Calculated properties

When Ta substituting for Ni at the Σ5 (310)[001] symmetric tilt grain boundary in CsCl-type NiAl (1.29 solute atoms per nm²) is calculated with r2SCAN (remark: not checked against measurements), the segregation energy relative to the equivalent site in bulk NiAl (negative if bound), most stable site is -2.23 eV.